Simulation summary

According to DFT-HSE06, Ba2 F2 Te3 Zn2 in I-4m2 has a computed smallest direct band-gap energy Eg,dir of 2.32 eV. At the DFT-r2SCAN level, As1 F1 Fe1 Sr1 in P4/nmm shows a computed smallest direct band-gap energy Eg,dir of 0.60 eV. According to r²SCANh, LiCuMgS2 in P2/m has a computed smallest direct band-gap energy Eg,dir of 2.97 eV, a mass density of 3.38 g/cm^3 and a decomposition energy (negative if stable) of 29 meV atom⁻¹. At the DFT-HSE06 level, Cl2 Li1 Tl1 in Cmcm shows a computed smallest direct band-gap energy Eg,dir of 4.64 eV. At the DFT-HSE06 level, barium zinc fluoride in I41/a shows a computed smallest direct band-gap energy Eg,dir of 7.54 eV. At the DFT-r2SCAN level, Mn1 Na2 Ni3 O8 in C2/m shows a computed smallest direct band-gap energy Eg,dir of 0.91 eV. When NaN3 (F5_1, trigonal, R-3m) is measured, the density is 1.846 g/cm³. According to DFT-HSE06, sodium azide in Pnnm has a computed smallest direct band-gap energy Eg,dir of 6.11 eV and a mass density of 1.87 g/cm^3. According to DFT-HSE06, cesium tungstate in Pnma has a computed smallest direct band-gap energy Eg,dir of 6.18 eV, a computed band gap in the presence of spin-orbit coupling of 6.18 eV, a mass density of 4.97 g/cm^3 and a decomposition energy (negative if stable) of -166 meV atom⁻¹. According to r²SCAN+rVV10, ordered Mg0.5Cd0.5S in Cmmm has a computed smallest direct band-gap energy Eg,dir of 2.71 eV. According to DFT-HSE06, zirconium germanate in I41/a has a computed smallest direct band-gap energy Eg,dir of 5.93 eV. Experiment gives HgSe (F-43m) a band gap of 0.0 eV (zero-gap material). At the DFT-HSE06 level, cinnabar-type mercuric selenide shows a computed smallest direct band-gap energy Eg,dir of 1.62 eV. At the DFT-r2SCAN level, Fe1 Na2 S4 Sc1 in P2/m shows a computed smallest direct band-gap energy Eg,dir of 0.87 eV. According to r²SCAN+rVV10, Fe1 Li1 Mn1 O4 in Imma has a computed smallest direct band-gap energy Eg,dir of 1.22 eV. At the DFT-HSE06 level, Cs2 I2 S1 Tl2 in I4/mmm shows a computed smallest direct band-gap energy Eg,dir of 1.03 eV. According to DFT-HSE06, Mg1 N2 Zr1 in R-3m has a computed smallest direct band-gap energy Eg,dir of 3.17 eV. According to DFT-HSE06, ordered NbI3.5Cl0.5 in Cc has a computed smallest direct band-gap energy Eg,dir of 1.29 eV.